DFT results

amorphous indium gallium zinc oxide with an atomic ratio of In:Ga:Zn = 2:3:1, O atom (bonded to 3 In at 2.02 to 2.18 Å), quenched sample no. 4, free of defects / r2SCAN meta-GGA (remark: such values missed their lab check; a learned potential made the glass) / electric quadrupole coupling constant C_Q of the O-17 nucleus: 5.95 MHz / electric-field-gradient (EFG) asymmetry η: 0.11
amorphous oxide of Ga and Zn in the atomic ratio 1:1, O atom (bonded to 2 Ga and 2 Zn; 2.62 Å from the defect) at interstitial H (charge -1; as a hydroxyl; nearest metals Zn at 2.4 Å, Ga at 2.4 Å, Zn at 2.4 Å, Zn at 2.6 Å and Ga at 3.2 Å) / LAK on r²SCAN geometries (remark: such values missed their lab check; a learned potential made the glass; metals trap two of the electrons; includes a lasting rearrangement of the glass) / electric quadrupole coupling constant C_Q of the O-17 nucleus: -3.12 MHz
amorphous In-Ga-Zn oxide (In:Ga:Zn = 10:1:1), O atom (bonded to 3 In and 1 Ga; 2.72 Å from the defect) at an O vacancy holding one H (charge +1; as H on metal; the missing O was bonded to 3 In and 1 Ga; nearest metals Ga at 1.8 Å, In at 2.2 Å, In at 2.5 Å, In at 2.8 Å and In at 3.6 Å) / r2SCAN meta-GGA (remark: such values missed their lab check; a learned potential made the glass; the structure isn't a minimum in HSE06) / electric quadrupole coupling constant C_Q of the O-17 nucleus: -2.59 MHz / electric-field-gradient (EFG) asymmetry η: 0.19
amorphous oxide of In and Zn in the atomic ratio 5:1, O atom (bonded to 1 In and 3 Zn; 3.29 Å from the defect) at an O vacancy (charge +2; the missing O was bonded to 2 In and 1 Zn; nearest metals Zn at 2.1 Å, In at 2.5 Å, In at 2.5 Å, Zn at 2.6 Å and In at 3.4 Å) / LAK on r²SCAN geometries (remark: such values missed their lab check; a learned potential made the glass) / electric quadrupole coupling constant C_Q of the O-17 nucleus: 1.12 MHz